the gas-phase reaction ZnCl2(NHMe2) → ZnCl2 + HNMe2 was studied in PBE0-D3(BJ) (remark: not checked against measurements), where its ΔH_diss(298 K) of the bond equals 100.6 kJ/mol and its reaction entropy at a temperature of 298 K and a pressure of 1 bar equals 136 J/(mol K). Within CCSD(T)//PBE0-D3(BJ), the gas-phase reaction Hf(CH2tBu)(NMe2)3 → Hf(NMe2)3 + CH2tBu (remark: not checked against measurements) is found to have a ΔH_diss(298 K) of the bond of 320.1 kJ/mol. Within PBE0-D3(BJ), the gas-phase reaction NbHCl4 → NbCl4 + H (remark: not checked against measurements) is found to have a ΔH_diss(298 K) of the bond of 181.5 kJ/mol and a reaction entropy at a temperature of 298 K and a pressure of 1 bar of 117 J/(mol K). the gas-phase reaction SnHCl3 → SnCl3 + H was studied in r²SCAN-D4//PBE0-D3(BJ), where its ΔH_diss(298 K) of the bond equals 275.9 kJ/mol. Within r²SCAN-D4//PBE0-D3(BJ), the gas-phase reaction Co(C2Me2)(CO)2(NO) → Co(CO)2(NO) + butyne (C2Me2: 2-butyne, butyne: 2-butyne) (remark: this method missed its lab check; the functionals disagree widely; the program warned about an electronic state) is found to have a ΔH_diss(298 K) of the bond of 126.2 kJ/mol. the gas-phase reaction TaOF3 → TaOF2 + F was studied in ωB97M(2)//PBE0-D3(BJ), where its ΔH_diss(298 K) of the bond equals 623.9 kJ/mol. the gas-phase reaction NbO(OtBu)3 → NbO(OtBu)2 + OtBu was studied in ωB97M(2)//PBE0-D3(BJ) (remark: not checked against measurements), where its ΔH_diss(298 K) of the bond equals 468.6 kJ/mol. Within ωB97M-V//PBE0-D3(BJ), the gas-phase reaction WH6 → WH5 + H (remark: not checked against measurements) is found to have a ΔH_diss(298 K) of the bond of 265.9 kJ/mol, a Gibbs free energy of reaction at 298 K and 1 bar of 227 kJ/mol, a Gibbs free energy of reaction at 500 K and 1 bar of 199 kJ/mol and a Gibbs free energy of reaction at 700 K and 1 bar of 171 kJ/mol. the gas-phase reaction BH2(NH2) → BH(NH2) + H was studied in ωB97M-V//PBE0-D3(BJ) (remark: not checked against measurements), where its ΔH_diss(298 K) of the bond equals 448.3 kJ/mol, its Gibbs free energy of reaction at 298 K and 1 bar equals 412 kJ/mol, its Gibbs free energy of reaction at 500 K and 1 bar equals 386 kJ/mol and its Gibbs free energy of reaction at 700 K and 1 bar equals 360 kJ/mol. the gas-phase reaction GaMeCl2 → GaMeCl + Cl was studied in ωB97M(2)//PBE0-D3(BJ) (remark: not checked against measurements), where its ΔH_diss(298 K) of the bond equals 428.3 kJ/mol. the gas-phase reaction MgCl(NEt2) → MgCl + NEt2 was studied in PBE0-D3(BJ) (remark: not checked against measurements), where its ΔH_diss(298 K) of the bond equals 274.5 kJ/mol and its reaction entropy at a temperature of 298 K and a pressure of 1 bar equals 160 J/(mol K). the gas-phase reaction Nb(NtBu)(OtBu)3 → Nb(NtBu)(OtBu)2 + OtBu was studied in PBE0-D3(BJ) (remark: not checked against measurements), where its ΔH_diss(298 K) of the bond equals 444.3 kJ/mol and its reaction entropy at a temperature of 298 K and a pressure of 1 bar equals 225 J/(mol K). Within ωB97M(2)//PBE0-D3(BJ), the gas-phase reaction Ag(hfac) → Ag + hfac (hfac: hexafluoroacetylacetonato) (remark: not checked against measurements) is found to have a ΔH_diss(298 K) of the bond of 288.6 kJ/mol. Within r²SCAN-D4//PBE0-D3(BJ), the gas-phase reaction Pt(allyl)2 → Pt(allyl) + allyl (remark: not checked against measurements) is found to have a ΔH_diss(298 K) of the bond of 373.4 kJ/mol. the gas-phase reaction BCl3(OH2) → BCl3 + H2O was studied in PBE0-D3(BJ) (remark: this method missed its lab check), where its ΔH_diss(298 K) of the bond equals 25.6 kJ/mol and its reaction entropy at a temperature of 298 K and a pressure of 1 bar equals 131 J/(mol K). the gas-phase reaction YCp2(tBu) → YCp2 + tBu was studied in ωB97M-V//PBE0-D3(BJ) (remark: not checked against measurements), where its ΔH_diss(298 K) of the bond equals 248.4 kJ/mol, its Gibbs free energy of reaction at 298 K and 1 bar equals 187 kJ/mol, its Gibbs free energy of reaction at 500 K and 1 bar equals 144 kJ/mol and its Gibbs free energy of reaction at 700 K and 1 bar equals 103 kJ/mol. Within ωB97M-V//PBE0-D3(BJ), the gas-phase reaction Ag(hfac)(NH3) → Ag(hfac) + NH3 (hfac: hexafluoroacetylacetonato) (remark: not checked against measurements) is found to have a ΔH_diss(298 K) of the bond of 100.1 kJ/mol, a Gibbs free energy of reaction at 298 K and 1 bar of 63 kJ/mol, a Gibbs free energy of reaction at 500 K and 1 bar of 35 kJ/mol and a Gibbs free energy of reaction at 700 K and 1 bar of 8 kJ/mol. Within r²SCAN-D4//PBE0-D3(BJ), the gas-phase reaction AlMe2(OH) → AlMe(OH) + Me (remark: not checked against measurements) is found to have a ΔH_diss(298 K) of the bond of 317.7 kJ/mol. the gas-phase reaction P(tBu)Cl2 → PCl2 + tBu was studied in CCSD(T)//PBE0-D3(BJ), where its ΔH_diss(298 K) of the bond equals 276.8 kJ/mol. Within ωB97M(2)//PBE0-D3(BJ), the gas-phase reaction SbH2(NMe2) → SbH2 + NMe2 (remark: not checked against measurements) is found to have a ΔH_diss(298 K) of the bond of 211.4 kJ/mol. the gas-phase reaction LiEt → Li + Et was studied in ωB97M-V//PBE0-D3(BJ) (remark: not checked against measurements), where its ΔH_diss(298 K) of the bond equals 175.0 kJ/mol, its Gibbs free energy of reaction at 298 K and 1 bar equals 139 kJ/mol, its Gibbs free energy of reaction at 500 K and 1 bar equals 114 kJ/mol and its Gibbs free energy of reaction at 700 K and 1 bar equals 90 kJ/mol. the gas-phase reaction GaMe2(SiH3) → GaMe2 + SiH3 was studied in PBE0-D3(BJ) (remark: not checked against measurements), where its ΔH_diss(298 K) of the bond equals 280.7 kJ/mol and its reaction entropy at a temperature of 298 K and a pressure of 1 bar equals 144 J/(mol K). the gas-phase reaction TiFCl3 → TiFCl2 + Cl was studied in CCSD(T)//PBE0-D3(BJ), where its ΔH_diss(298 K) of the bond equals 374.9 kJ/mol. the gas-phase reaction Al(CH2SiMe3)Cl2 → AlCl2 + CH2SiMe3 was studied in r²SCAN-D4//PBE0-D3(BJ) (remark: not checked against measurements), where its ΔH_diss(298 K) of the bond equals 332.0 kJ/mol. Within ωB97M(2)//PBE0-D3(BJ), the gas-phase reaction InMe2(OtBu) → InMe2 + OtBu (remark: not checked against measurements) is found to have a ΔH_diss(298 K) of the bond of 346.8 kJ/mol. the gas-phase reaction ZrBr(NMe2)3 → Zr(NMe2)3 + Br was studied in r²SCAN-D4//PBE0-D3(BJ) (remark: not checked against measurements), where its ΔH_diss(298 K) of the bond equals 461.7 kJ/mol. the gas-phase reaction HfF(OH)3 → Hf(OH)3 + F was studied in ωB97M-V//PBE0-D3(BJ) (remark: not checked against measurements), where its ΔH_diss(298 K) of the bond equals 664.9 kJ/mol, its Gibbs free energy of reaction at 298 K and 1 bar equals 627 kJ/mol, its Gibbs free energy of reaction at 500 K and 1 bar equals 602 kJ/mol and its Gibbs free energy of reaction at 700 K and 1 bar equals 577 kJ/mol. Within ωB97M-V//PBE0-D3(BJ), the gas-phase reaction ZrCl3(OSiMe3) → ZrCl3 + OSiMe3 (remark: not checked against measurements) is found to have a ΔH_diss(298 K) of the bond of 556.4 kJ/mol, a Gibbs free energy of reaction at 298 K and 1 bar of 503 kJ/mol, a Gibbs free energy of reaction at 500 K and 1 bar of 465 kJ/mol and a Gibbs free energy of reaction at 700 K and 1 bar of 427 kJ/mol. Within r²SCAN-D4//PBE0-D3(BJ), the gas-phase reaction SiMe3Cl → SiMe2Cl + Me is found to have a ΔH_diss(298 K) of the bond of 358.8 kJ/mol. the gas-phase reaction Sb(OH)2 → Sb(OH) + OH was studied in r²SCAN-D4//PBE0-D3(BJ) (remark: not checked against measurements), where its ΔH_diss(298 K) of the bond equals 327.6 kJ/mol. the gas-phase reaction Si(NH2)(NMe2)3 → Si(NH2)(NMe2)2 + NMe2 was studied in CCSD(T)//PBE0-D3(BJ) (remark: not checked against measurements), where its ΔH_diss(298 K) of the bond equals 417.6 kJ/mol. Within r²SCAN-D4//PBE0-D3(BJ), the gas-phase reaction GeMe3(nBu) → GeMe3 + nBu is found to have a ΔH_diss(298 K) of the bond of 294.9 kJ/mol.